DFT results

formula  space group  case  theory  remark  result
cubic SrAg₂Y  Fm3̄m  -  WC  -  cell volume per atom 25.0 Å3/atom
SrSnSe2  R-3m  -  PET-OMat-S (machine-learned potential)  -  bulk modulus K 44 GPa
cubic RbTaF₃  Pm3̄m  (001) plane strained biaxially by -2.25%  DFT (r2SCAN)  without LO-TO splitting  highest optical phonon frequency at Γ 508 cm^-1
AgTi4  I4/mmm  -  DFT (r2SCAN)  -  cell volume per atom 17.2 Å3/atom